r2SCAN+D4 predicts that a (0001)-oriented surface of Y2Ge3Cl12 in P-3 has an E_surf of 0.09 J/m2.